1. MnFeAl2 (space group Cmcm), (110) surface, 4.1 Å film: HSE06 hybrid DFT (remark: doubtful: it includes the strain energy of another functional's geometry) surface energy per unit area 1.1 J/m²